DFT results

Q: What does r2SCAN give for Co₂RuGaC (#123)?
A: The states at the Fermi level per eV per atom of its element (Co 3d) is 0.49, the states at the Fermi level per eV per atom of its element (Ru 4d) is 0.46, the states at the Fermi level per eV per atom of its element (Ga 4s) is 0.008, the states at the Fermi level per eV per atom of its element (Ga 4p) is 0.055 and the states at the Fermi level per eV per atom of its element (C 2p) is 0.087.

Task: estimate the r2SCAN result for Ti₂MnPd (#123).
Answer: formation energy -0.39 eV/atom

Task: estimate the r2SCAN result for Nb₂V₂GeSi (#99) (remark: metallic, and in good metals electrons carry most of the heat).
Answer: bulk over shear modulus 2.68, longitudinal sound speed 6.30 km/s, transverse sound speed 3.14 km/s, mean sound speed 3.53 km/s, Debye temperature 426 K and minimum lattice thermal conductivity 1.2 W/(m K)

Task: estimate the r2SCAN result for SrAu₉In₂ (#166).
Answer: absorption of a small sphere in water (400 to 700 nm) 21 μm²/μm³ and absorption of a small sphere in water (700 to 1350 nm) 4.3 μm²/μm³

Task: estimate the r²SCAN+rVV10 result for Ba₃Sr₂As₃ (#193).
Answer: gap slope with pressure 46.8 meV/GPa, calculated gap slope with log volume -1.55 eV, calculated least direct gap slope with log volume -1.27 eV, log moment slope with log volume 0.01 and hydrostatic bulk modulus 33.1 GPa

Task: estimate the r2SCAN result for NbCoNi₄ (#216).
Answer: unscreened plasma energy of free electrons 2.36 eV, lowest plasmon 9.62 eV, plasmonic quality −ε1/ε2 at 633 nm 0.29, sunlight absorbed by an opaque piece 34 %, daylight through a 10 nm film 18 % and mean interband ε2 from 800 to 2500 nm 75

Task: estimate the r²SCAN+U result for RbVF₄ (#65).
Answer: field gradient Vzz (Rb) 1.60 ×10²¹ V/m², field gradient's asymmetry (Rb) 0.04, quadrupole coupling size (Rb) 5.15 MHz, highest NQR line (Rb) 2.58 MHz, field gradient Vzz (V) -6.97 ×10²¹ V/m² and field gradient's asymmetry (V) 0.88

Q: What does r2SCAN give for SrNi₂P₂ (#129)?
A: The unscreened plasma energy of free electrons is 4.27 eV, the least unscreened plasma energy over polarisations is 2.81 eV, the lowest plasmon is 16.56 eV, the plasmonic quality −ε1/ε2 at 633 nm is 0.46, the sunlight absorbed by an opaque piece is 44 % and the daylight through a 10 nm film is 48 %.

Q: What does r2SCAN give for Ag3OF (P21/c)?
A: The electron density of states mass is 1.4 m_e, the effective density of conduction states at 300 K is 4.2e+19 per cm³, the distance to the next conduction band is 0.43 eV, the hole mass is 1.2 m_e, the hole density of states mass is 3.3 m_e and the effective density of valence states at 300 K is 1.5e+20 per cm³.

Task: estimate the r2SCAN result for Pd3PtAg4 (Immm).
Answer: mean Bader basin volume (Pd) 16.2 Å³, mean Bader basin volume (Pt) 18.4 Å³ and mean Bader basin volume (Ag) 15.5 Å³

Task: estimate the r2SCAN result for TaCo₃B₂ (#74).
Answer: volume 9.6 Å³/atom

Q: What does r2SCAN give for Sc₃Hf₃TiN₈ (#166)?
A: The states at Fermi level with spin-orbit coupling is 0.11 per eV per atom and the cohesive energy with spin-orbit coupling is 6.84 eV/atom.

Q: What does r2SCAN give for Gd₃Mg₃CuAl₂ (#189)?
A: The magnetic moment is 0.00 μB/atom.

Task: estimate the r2SCAN result for SrMg2Ga2N4 (Cm).
Answer: elastic constant (C11) 208 GPa, elastic constant (C12) 68.2 GPa, elastic constant (C13) 103 GPa, elastic constant (C22) 264 GPa, elastic constant (C23) 70.6 GPa and elastic constant (C33) 209 GPa

Task: estimate the r2SCAN result for Mn(H₂PO₂)₂ (#148).
Answer: electrons per atom (filled shells, Mn 3d) 5.2, band centre from the valence band top (filled shells, Mn 3d) -1.40 eV, electrons per atom (filled shells, H 1s) 1.0, band centre from the valence band top (filled shells, H 1s) -5.91 eV, electrons per atom (filled shells, P 3p) 1.9 and band centre from the valence band top (filled shells, P 3p) -6.90 eV

Q: What does r2SCAN give for La₂ScInO (#123)?
A: The resistivity times mean free path along worst axis is 21.6 ×10⁻¹⁶ Ω m² and the spin polarisation of current is -14 %.